{"compound": "amorphous InGaZnO4 (cooled at 3 K/ps)", "system": "O atom (bonded to 1 In, 2 Ga and 1 Zn; 3.00 Å from the defect) at interstitial H (charge +1; as a hydroxyl; nearest metals Ga at 2.5 Å, Ga at 2.5 Å, In at 2.7 Å, In at 2.7 Å and In at 3.0 Å)", "method": "HSE06 on r2SCAN geometries", "remark": "such values missed their lab check; a learned potential made the glass", "electric quadrupole coupling constant C_Q of the O-17 nucleus [MHz]": 3.54}